[BEEF-vdW] TaMnNiRh5 (Pmmm, No. 47): density of electronic states g(E) within roughly 0.4 eV on either side of the Fermi level = 1.042 states/eV per atom, spin polarization near EF = 17.44 %, largest local magnetic moment (spin contribution) = 3.541 Bohr magnetons, energy of mixing ΔE_mix (reference states: TaMnRh6 and TaMnNi6, both in space group P4/mmm) = 4.299 meV per atom
[TM] In5N2P2Sb (I-4m2, No. 119): density of electronic states g(E) within roughly 0.4 eV on either side of the Fermi level = 0.205 states/eV per atom
[GGA-PBEsol] In3Ga3S8 (Imm2, No. 44), V_S (q = 0) (site 4 of 4), 28-atom cell (remark: doubtful: the average over energy may be far from the value at the Fermi level itself, and can even change the other way): density of electronic states g(E) within roughly 0.4 eV on either side of the Fermi level = 0.211 states/eV per atom
[HSE12] CaLaPdCu (Amm2, No. 38): density of electronic states g(E) within roughly 0.4 eV on either side of the Fermi level = 0.518 states/eV per atom
[GAM] famatinite (Cu3SbS4): density of electronic states g(E) within roughly 0.4 eV on either side of the Fermi level = 0.262 states/eV per atom
[GGA-PBEsol] RhZnSb (F-43m), Bi substituting for Sb, 1 in 8: density of electronic states g(E) within roughly 0.4 eV on either side of the Fermi level = 0.547 states/eV per atom
[HSE] CoNi3Cu2 (Pmn21): density of electronic states g(E) within roughly 0.4 eV on either side of the Fermi level = 0.300 states/eV per atom, spin polarization near EF = -20.10 %, largest local magnetic moment (spin contribution) = 2.162 Bohr magnetons
[OFR2] Y5Ge3 (P6_3/mcm, No. 193), Li_Ge, 16.7% Li: density of electronic states g(E) within roughly 0.4 eV on either side of the Fermi level = 0.788 states/eV per atom